Calculated properties

With r2SCAN meta-GGA, we obtain for Hf<sub>7</sub>Mo(P<sub>2</sub>O<sub>7</sub>)<sub>8</sub> in P1 a bulk modulus B<sub>0</sub> of 29 GPa.
With r²SCAN+U, we obtain for braunite Mn<sub>7</sub>SiO<sub>12</sub> a bulk modulus B<sub>0</sub> of 183 GPa.
With r2SCAN meta-GGA, we obtain for RuSbS in P2<sub>1</sub>/c a bulk modulus B<sub>0</sub> of 143 GPa.
With r2SCAN meta-GGA, we obtain for LaCuGa<sub>2</sub> in Cmcm a bulk modulus B<sub>0</sub> of 83 GPa.
With r2SCAN meta-GGA, we obtain for Ba2Mg6Sn3 in P-62m a bulk modulus B<sub>0</sub> of 37 GPa.
Calculations on ordered CdTe<sub>0.5</sub>Se<sub>0.25</sub>S<sub>0.25</sub> in I-4 with r²SCAN+rVV10 yield a bulk modulus B<sub>0</sub> of 50 GPa.
With r²SCAN+rVV10, we obtain for Ag<sub>2</sub>Cd<sub>3</sub>Cl<sub>8</sub> in C2/m a bulk modulus B<sub>0</sub> of 34 GPa.
With r2SCAN meta-GGA, we obtain for Na3Au2Bi3 in Cmcm a bulk modulus B<sub>0</sub> of 35 GPa.
Calculations on LiAgZn6 in Pmm2 with r2SCAN meta-GGA yield a bulk modulus B<sub>0</sub> of 84 GPa.
Calculations on Sr<sub>2</sub>CuFeO<sub>6</sub> in Fm-3m with r2SCAN meta-GGA yield a bulk modulus B<sub>0</sub> of 158 GPa.
Calculations on Mg<sub>2</sub>PtGe in P6<sub>3</sub>/mmc with r2SCAN meta-GGA yield a bulk modulus B<sub>0</sub> of 99 GPa.
With r2SCAN meta-GGA, we obtain for La4PdSi3 in Pmm2 a bulk modulus B<sub>0</sub> of 64 GPa.
With r2SCAN meta-GGA, we obtain for LuScSiO<sub>5</sub> in C2/c a bulk modulus B<sub>0</sub> of 128 GPa.
With r²SCAN+D4, we obtain for Pt<sub>3</sub>Bi<sub>4</sub>Te<sub>2</sub> in C2/m a bulk modulus B<sub>0</sub> of 49 GPa.
With r²SCAN+rVV10, we obtain for Sb<sub>2</sub>Se<sub>2</sub>S in R-3m a bulk modulus B<sub>0</sub> of 36 GPa.
Calculations on Cd<sub>3</sub>In<sub>2</sub>Se<sub>6</sub> in R3 with r2SCAN meta-GGA yield a bulk modulus B<sub>0</sub> of 32 GPa.
With r2SCAN meta-GGA, we obtain for Sc<sub>4</sub>Te<sub>2</sub>Se<sub>3</sub> in C2/m a bulk modulus B<sub>0</sub> of 59 GPa.
Calculations on Zr<sub>2</sub>TaC<sub>3</sub> in Pnma with r2SCAN meta-GGA yield a bulk modulus B<sub>0</sub> of 265 GPa.
With r2SCAN meta-GGA, we obtain for Mg<sub>2</sub>Pd<sub>3</sub>Sb in P-3m1 a bulk modulus B<sub>0</sub> of 115 GPa.
With r2SCAN meta-GGA, we obtain for Heusler Ru<sub>2</sub>MnSi in Fm-3m a bulk modulus B<sub>0</sub> of 258 GPa.
Calculations on CaCu2O3 in Pmmn with r2SCAN meta-GGA yield a bulk modulus B<sub>0</sub> of 74 GPa.
Calculations on La12Sn5Se28 in P1 with r²SCAN+rVV10 yield a bulk modulus B<sub>0</sub> of 52 GPa.
With r²SCAN+rVV10, we obtain for La<sub>2</sub>SnSe<sub>5</sub> in Pbam a bulk modulus B<sub>0</sub> of 71 GPa.
With r2SCAN meta-GGA, we obtain for RhAsSe in P213 a bulk modulus B<sub>0</sub> of 143 GPa.